First-principles data

Formula & Space group & System & Functional & Remark & Result \\
\hline
zinc-blende SiGe & - & v_Ge-v_Ge complex, an ordered alloy, net spin 0 μB at charge 0 and 1 μB at charge -1 & HSE06 & the same atoms are lower as another defect; the spin is unsure; may be a broken-symmetry spin state; such energies were too low in their lab check & vertical optical emission energy, conduction band to defect, charge 0 before capture 0.51 eV; E_opt (vertical), electron photoionization to the conduction band from charge -1 0.86 eV; vertical luminescence energy for valence-band hole capture, initial defect charge -1 0.23 eV; vertical photoionisation energy for hole release from charge state 0 0.58 eV \\
cubic SrTiO3 & No. 221 & point defect Ba_Ti & r²SCAN & - & Bader charge of the Ba atom in charge state 0 1.48 e; Bader charge of the Ba atom in charge state -2 1.46 e \\
HfZrO4 & P21 & Pd on Zr's site, an ordered alloy & r²SCAN & - & Bader charge of the Pd atom in charge state +3 1.61 e; Bader charge of the Pd atom in charge state +2 1.55 e; Bader charge of the Pd atom in charge state 0 1.49 e; Bader charge of the Pd atom in charge state -1 1.29 e; Bader charge of the Pd atom in charge state -3 0.61 e; Bader charge of the Pd atom in charge state -4 0.11 e \\
bare anatase TiO2(101) & - & intact adsorbed SiMe3(OMe), coverage 0.86 per nm² & r2SCAN on r2SCAN+rVV10 geometries & - & change in the vacuum energy level from the adsorbate-free to the adsorbate-covered surface -0.97 eV \\
alpha-Al2O3 & R-3c & Ca on Al's site next to Hf on Al's site, charge +2, spin 1, about C1 symmetry, nucleus: Hf with 6 O at 2.00 to 2.08 Å, part of the defect, 5.36 Å from the atom with the most spin & r2SCAN on HSE06 geometries & the isotropic part lacks core polarization & Hf-177 isotropic HFCC -0.37 MHz; axial part (A∥ − A_iso)/2 of the ¹⁷⁷Hf hyperfine tensor 0.02 MHz \\
adsorbed Sn monomer at a type-B step (triangular microfacet) on Ru(0001) & - & - & transition-state theory on RPBE with PBEsol's prefactor & the same calculation in r2SCAN+rVV10 missed its lab check on barriers & per-path rate constant for hopping along the foot of the step at 25 °C 8.3e+06 s⁻¹; per-path rate constant for hopping along the foot of the step at 100 °C 9.7e+07 s⁻¹; per-path rate constant for hopping along the foot of the step at 250 °C 1.6e+09 s⁻¹; per-path rate constant for hopping along the foot of the step at 400 °C 7.6e+09 s⁻¹ \\
α-cristobalite SiO2(101) with 4.9 single silanols per nm² & - & band of the bend of OH bonded to Si (the highest in wavenumber of 3 such; one mode per cell) at the reacting site before the step O-Ru(C5H5)(CO)2* + H2O → O-Ru(OH)(CO)2* + CpH (earlier: RuCpEt(CO)2 binds at O-H and loses Et as C2H6), 1.6 nm² cell & PBEsol & such values missed their lab check in r2SCAN+rVV10 & harmonic frequency ω 1099 cm⁻¹ \\
In2O3 with an amorphous structure & - & reaction In-O + H2 → In-H + H-O of one molecule with one In-O bond, at one 2.24 Å bond picked as typical, with the attacked In bonded to 6 O, and the leaving O to 4 In at angles of 97°, 99° and 111° to the bond & transition-state theory on r2SCAN+rVV10 & not checked against measurements; a learned potential made the glass; reducing the cations instead may be far more favourable; no tunnelling or back reaction & log10 of the pre-exponential factor in s⁻¹ at 25 °C, including the zero-point contribution 13.5; log10 of the pre-exponential factor in s⁻¹ at 400 °C, including the zero-point contribution 13.2; log10 of the pre-exponential factor in s⁻¹ at 900 °C, including the zero-point contribution 13.1 \\
bare (-111) surface of monoclinic ZrO2 & - & C atom (bonded to 3 H and In, and to Zr of the surface) of intact adsorbed InMe3, coverage 0.75 per nm² & r2SCAN ΔSCF on r2SCAN+rVV10 geometries & not checked against measurements & C 1s CLS (ref.: C bonded to 3 H and In in InMe3 gas) -0.97 eV; initial-state part of the C 1s shift relative to C bonded to 3 H and In in gaseous InMe3 0.29 eV; final-state effect in the C 1s core-level binding energy shift with respect to C coordinated to 3 H and In in gas-phase TMIn -1.26 eV \\
a-InGaO (In:Ga = 1:5) & - & Ga atom (bonded to 5 O; 3.46 Å from the defect) at an O vacancy holding one H (charge -1; as H on metal; the missing O was bonded to 1 In and 2 Ga; nearest metals Ga at 1.6 Å, Ga at 2.0 Å, In at 2.2 Å, Ga at 3.3 Å and Ga at 3.3 Å) & HSE06 on r2SCAN geometries & such values missed their lab check; a learned potential made the glass; metals trap two of the electrons, and in HSE06 such forms are almost never as stable as charge +1 & C_Q(⁷¹Ga) -13.2 MHz \\
amorphous InGaZnO_x (In/Ga/Zn molar ratio 1/2/1) & - & O atom (bonded to 2 Ga; to 1 In and 2 Ga without the defect; 1.99 Å from the defect) at interstitial H (charge -1; as a hydroxyl; nearest metals Zn at 2.5 Å, Ga at 2.5 Å, Ga at 2.6 Å, Zn at 2.9 Å and Ga at 3.1 Å) & LAK on r2SCAN geometries & such values missed their lab check; a learned potential made the glass; it may ionize in a larger cell; metals trap two of the electrons, and in HSE06 such forms are almost never as stable as charge +1; includes a lasting rearrangement of the glass & oxygen-17 quadrupolar coupling C_Q -5.53 MHz \\
near-interfacial V_Si center in a Si3N4-on-Si(001) stack & - & 1.2 Å into the Si from interface 1, at a site bonded to 2 N + 2 Si & HSE06 & one site in one model; the defect moves or rebonds away from this site; its rebonding leaves an atom further out short of a bond & net spin moment of the cell at charge -2 0.00 Bohr magnetons; shortest N-Si distance across the vacancy in charge state -2 1.74 Å \\
NH2 on Cp-precovered Ir(111) (1.9 Cp/nm²) & - & 1.61 nm² cell & optB88-vdW//rev-vdW-DF2 & the same calculation in rev-vdW-DF2 missed its lab check on clean surfaces; the layer rearranges into a lower form than its reference; the clean surface's cell may differ in width & adsorption energy penalty vs. the clean surface (positive = weaker binding) 0.28 eV \\
Cl/Mo(110) at a coverage of 4.8 atoms/nm² & - & recoil ejection of MoCl2 from the surface, kick along the outward normal to the group MoCl2 as a whole with ligands that it shared with its neighbours, which has 10 Mo-Mo and 4 Cl-Mo bonds to the surface and whose Mo lies 1.82 Å below the highest atom, 0.84 nm² cell at 0 K & RPBE on r2SCAN geometries & the same calculation in r2SCAN missed its lab check on differences between elements' cohesive energies & E_removal (neutral MoCl2 to infinite separation, unrelaxed) 8.81 eV \\
TiSi2 & No. 70 & random distribution of Re on the Ti sublattice, 2.9 per 100 lattice sites, or 9% of the Ti sites & PBEsol & - & DOS at EF 0.27 states/(eV atom) \\
gaseous SiMe3(OMe) & - & name: methoxytrimethylsilane & binary-encounter-Bethe (BEB) theory on G0W0 levels//ωB97X-D3(BJ) & not checked against measurements & total electron ionization cross section at 100 eV 17.1 Å²; total electron ionization cross section at 200 eV 13.5 Å²; total electron ionization cross section at 500 eV 7.87 Å²; total electron ionization cross section at 1000 eV 4.76 Å² \\
cubic Y2O3 & No. 206 & Ca_Y-N_O complex, charge +1, spin 1/2, on the Y site with 6 O at a mean 2.28 Å, about C1 symmetry, nucleus: O with 1 N at 1.39 Å, 1 Ca at 2.32 Å and 2 Y at 2.44 to 2.52 Å, 1.39 Å from the atom with the most spin & r2SCAN on HSE06 geometries & in a test radical the isotropic part was over 25% off the all-electron value & a_iso(¹⁷O) -35.9 MHz; anisotropic ¹⁷O hyperfine coupling constant b (A∥ = a + 2b) -36.6 MHz \\
Ru(dmbd)(CO) adsorbed on Al/Ru-terminated RuAl(110) & - & dmbd: 2,3-dimethylbutadiene & optB88-vdW//rev-vdW-DF2 & the same calculation in rev-vdW-DF2 missed its lab check & formation energy taking Ru(s), CH4(g), H2O(g) and H2(g) as the reference states 5.47 eV \\
hydroxylated monoclinic HfO2(-111), with 2.3 terminal OH, 2.3 bridging OH and 2.3 H2O per nm² & - & reaction O-H* + MoO2Cl2 → O-MoO2Cl* + HCl (first ligand exchange), 1.31 nm² cell & r2SCAN+rVV10 & other bonds change too; the saddle covers only part of the step & TS bond length of the new H-Cl bond 1.78 Å; TS bond length of the new Mo-O bond 2.00 Å; TS bond length of the scissile O-H bond 1.06 Å; TS bond length of the scissile Mo-Cl bond 3.31 Å \\
ZrSiO4 & I41/amd & P on Si's site next to a vacancy of Si, charge 0, spin 1/2, about Cs symmetry, nucleus: Si with 4 O at 1.62 to 1.64 Å, 3.38 Å from the atom with the most spin & PBEsol on HSE06 geometries & the isotropic part lacks core polarization & ²⁹Si isotropic hyperfine coupling constant 0.42 MHz; ²⁹Si anisotropic HFCC A_aniso (A∥ = A_iso + 2A_aniso) -0.35 MHz \\
amorphous SiO2 on amorphous InGaZnO4 & - & Zn atom (bonded to 4 O at 1.88 to 2.05 Å; 2.5 Å from the defect's centre; 0.6 Å into the amorphous InGaZnO4 from the interface) at interstitial H (charge +1; 0.6 Å into the amorphous SiO2 from the interface) in a stack & HSE06 & one small model of the interface & Zn IAO charge (ground state) 1.53 e \\
ZnSe & - & point defect C_Se, charge -2 & r2SCAN + T-matrix & not checked against measurements; the defect's scattering is probably a little low; a charged defect's resonance can depend on the cell's size & first (lowest) phonon-scattering resonance frequency, from phase shifts, whether sharp or broad 3.1 THz \\
reaction Rh(EtCp)(cod)* → Rh(cyclo[C(CHCH3)CHCHCHCH])(cod)* + H* on Rh(111) precovered with 10.2 H per nm² & - & 1.57 nm² cell, cod: 1,5-cyclooctadiene & harmonic transition-state theory on optB88-vdW//rev-vdW-DF2 & the same calculation in rev-vdW-DF2 missed its lab check on clean surfaces' barriers; may be too fast, as any rise to the separated fragments isn't counted & 200 °C forward rate constant, log10(k/s⁻¹) 8.1; 300 °C forward rate constant, log10(k/s⁻¹) 8.9; 400 °C forward rate constant, log10(k/s⁻¹) 9.5 \\
excess Y atom in non-crystalline Si2N2O & - & mean over cells' lowest sites & DD-PBE0 on r2SCAN geometries & not checked against measurements; a learned potential made the glass; the guest binds to a flaw of the glass in some cells; a charge between them is left out, as it didn't stay on the guest & transition level ε(3+/1+) measured from the VBM 1.78 eV \\